Computed values

formula  symmetry  case  theory  result
NiWO(PO4)2  Pnma, orthorhombic  -  r2SCAN+U  K0 41 GPa
AuInSnTe4  I-4, tetragonal  -  DFT (r2SCAN)  formation energy from the elements -0.3 eV per atom
La12Sc7Ga12SbO48  R-3, rhombohedral  -  DFT (r2SCAN)  ρ 5.74 g cm⁻³; decomposition energy ΔEd (compound minus competing phases) 18 meV atom⁻¹; cohesive energy per atom 6.23 eV per atom
half-Heusler TiNiGe  -  temperature: 300, grain: 20  r2SCAN+rVV10  phonon thermal conductivity κph in the direction where it is highest, from the Boltzmann equation with r2SCAN at room temperature 26.83 W/m-K; directionally averaged lattice thermal conductivity κl at room temperature for a monoisotopic composition (Peierls–Boltzmann equation, r2SCAN) 30.93 W/m-K; τ_4ph⁻¹/τ_tot⁻¹ for heat-carrying modes (r2SCAN-BTE, T = 300 K) 3.6 %; κ-weighted median phonon MFP (r2SCAN, BTE, 300 K) 50.7 nm; κph,a (300 K, r2SCAN BTE) 26.83 W/m-K; r2SCAN lattice thermal conductivity κL in the b direction at room temperature from the phonon Boltzmann equation 26.83 W/m-K
Rb12Th6Se19  P1, triclinic  nonmagnetic calculation  r2SCAN+rVV10  volume 34 A^3/atom
LiThSbO  P4/nmm, tetragonal  temperature: 300  DFT (r2SCAN)  phonon thermal conductivity κph in the direction where it is highest, from the Boltzmann equation with r2SCAN at room temperature 7.33 W/m-K; directionally averaged lattice thermal conductivity κl at room temperature for a monoisotopic composition (Peierls–Boltzmann equation, r2SCAN) 6.21 W/m-K; τ_4ph⁻¹/τ_tot⁻¹ for heat-carrying modes (r2SCAN-BTE, T = 300 K) 9.3 %; κ-weighted median phonon MFP (r2SCAN, BTE, 300 K) 20.3 nm; κph,a (300 K, r2SCAN BTE) 7.33 W/m-K; r2SCAN lattice thermal conductivity κL in the b direction at room temperature from the phonon Boltzmann equation 7.33 W/m-K
In2Sb2Te5  P-3m1, trigonal  -  r2SCAN+rVV10  net magnetization 0.0 μ_B/atom
TmSiO  P63mc  -  DFT (r2SCAN)  volume 16 A^3/atom